rev-vdW-DF2 run on reaction Rh(MeCp)(chd)(g) → Rh(s) + chd(g) + cyclo[C(CH2)CHCHCHCH](g) + 1/2 H2(g), chd: 1,3-cyclohexadiene (remark: this method missed its lab check, putting depositions too far uphill) finished: electronic reaction energy = 1.31 eV, reaction free energy with each gas at 1 bar (200 °C) = -0.01 eV, reaction free energy with each gas at 1 bar (300 °C) = -0.25 eV, reaction free energy with each gas at 1 bar (400 °C) = -0.49 eV
PBEsol on HSE06 geometries run on cubic diamond (C), vacancy–H complex (v_C–H_i), charge -1, spin 1, about C3v symmetry, nucleus: C with 3 C at 1.49 to 1.50 Å, with the most spin, mean of 3 alike finished: isotropic ¹³C hyperfine coupling a = 94.5 MHz, axial ¹³C hyperfine coupling b (A∥ = a + 2b) = 25.1 MHz, net spin on the atom (in its Voronoi cell) = 0.451 electrons
HSE06 on r²SCAN geometries run on amorphous InGaZnO4 (a-InGaZnO4), H atom (neighbours Zn at 1.78 Å (which has 4 O), Zn at 1.84 Å (4 O); nearest O at 2.36 and 2.58 Å) with the most spin in its sphere at an O vacancy holding two H (charge +1; as two H on metals; the missing O was bonded to 2 In, 1 Ga and 1 Zn; nearest metals Ga at 2.1 Å, In at 2.2 Å, Zn at 2.3 Å, In at 2.5 Å and Zn at 3.2 Å) (remark: a learned potential made the glass; the structure isn't a minimum in HSE06; this form is never the stable one in HSE06) finished: net s spin on the atom (in its PAW sphere) = 0.224 electrons
LAK on r²SCAN geometries run on In-Zn-O in the amorphous phase (In:Zn at. ratio 1:5), Zn atom (bonded to 4 O at 1.92 to 2.13 Å), melt-quench model no. 1, without defects (remark: such values missed their lab check; a learned potential made the glass) finished: quadrupole coupling C_Q of ⁶⁷Zn = 30.9 MHz